With DFT (r2SCAN), we obtain for cleavage through a sheet of As on Ir sites in the (111) plane of Ir (space group Fm-3m) (3.91 As per nm² or 1 per 4 primitive cells of the plane, neutral cell, cut between atomic planes 2.22 Å apart) (remark: not checked against measurements) a change in the rigid work of separation per As atom (from the pure crystal's) of -1.48 eV, a peak traction (in rigid separation) of 33.5 GPa and a relative change in the peak traction (from the pure crystal's) of -21.2 %.